Simulation summary

O3-CrNaO2 (space group R-3m) (same cell size and shape as NaGaO2) was studied in DFT-PBEsol, where its net magnetic moment equals 0.75 μB per atom. Within DFT-PBEsol, a 2D sheet of MoSe2 (same cell size and shape as MoS2) is found to have a calculated band gap of 1.37 eV. Within DFT-r2SCAN, Ge2IrPt (space group Pmn21) is found to have a density of states within about 0.2 eV of the Fermi level of 0.138 states/eV per atom. Within HSEsol, HfSSe (space group P3m1) (P3m1-ordered, unlike-pair fraction 38%) is found to have a calculated band gap of 0.80 eV. Within AM05, AgCl2Cu (space group P3m1) (under biaxial strain of +3.6% in the (0001) plane, other dimensions fixed) is found to have a mean electron effective mass of 0.27 electron masses. K2Na2V2O7 (space group P63/mmc) was studied in PBE+U, where its lattice constant a equals 6.199 Å and its lattice constant c equals 16.16 Å. Within DFT (LDA), YSc2N3 (space group C2/m) (+1.5% uniaxial strain along [010]) is found to have a calculated band gap of 0.00 eV. Within DFT (LDA), NiRu (space group P3m1) is found to have a calculated band gap of 0.00 eV. Within DFT-PBE, O2V(R) (spins antiparallel between neighbouring (110) planes) is found to have a density of states within about 0.4 eV of the Fermi level of 0.718 states/eV per atom, a largest spin moment on one atom of 0.860 μB and an energy relative to the ferromagnetic start of 65.76 meV per V atom. ordered Sc0.75In0.25N (space group C2/m) (C2/m-ordered, unlike-pair fraction 42%) was studied in DFT-PBEsol, where its energy relative to the C2/m order with 46% unlike pairs equals -8.017 meV/atom. KRbSn2O3 (space group R-3m) (+1.6% biaxial strain in the (0001) plane) was studied in SCAN, where its calculated smallest direct gap equals 1.240 eV. Within DFT-r2SCAN, osbornite (NTi) is found to have an elastic constant C44 of 181.6 GPa, a Poisson's ratio (Hill average) of 0.220, a longitudinal speed of sound in a polycrystal of 10.25 km/s, a transverse speed of sound in a polycrystal of 6.141 km/s and an elastic Debye temperature of 955.9 K. In the lab, it shows a C44 of 163 GPa (cubic), a Poisson's ratio of 0.25, a longitudinal speed of sound of 9.4 km/s (Brillouin scattering), a transverse speed of sound of 5.72 km/s (Brillouin scattering) and a Debye temperature of 636 K (B1, calorimetric, computed per mole of metal atoms, not per mole of all atoms, low-temperature specific heat).